Calculated properties

Calculations on a neutral vacancy on the Au sublattice (next to 6 Au, 2 Ga and 6 Mg) in GaAu6Mg5 [C2/m, no. 12] (24-atom supercell, elemental reference states) with r2SCAN+rVV10 (remark: doubtful: it includes the strain energy of another functional's geometry) yield a formation energy of 0.87 eV.